DFT results

Ba6SbS2Br3 in C2/m, #12 was studied in r2SCAN+rVV10, where its ΔE_f equals -2.1 eV per atom.
NbCuGe in Pnma was studied in r²SCAN, where its ΔE_f equals -0.3 eV per atom.
Ni2FeB in Pnma, #62 was studied in r²SCAN, where its ΔE_f equals -0.2 eV per atom.
La4Sr3Te8 in C2/m, #12 was studied in r2SCAN+rVV10, where its ΔE_f equals -1.9 eV per atom.
CuCaBa2Sb2F14 in C2/c, #15 was studied in r²SCAN, where its ΔE_f equals -3.1 eV per atom.
Within r²SCAN, Sn4Cu4Gd3 in Immm, #71 is found to have a ΔE_f of -0.5 eV per atom.
Within r²SCAN, Sn2AlBa2F11 in P3_2, #145 is found to have a ΔE_f of -3.4 eV per atom.
Within r²SCAN, AgCuPt2 in R3m, #160 is found to have a ΔE_f of -0.1 eV per atom.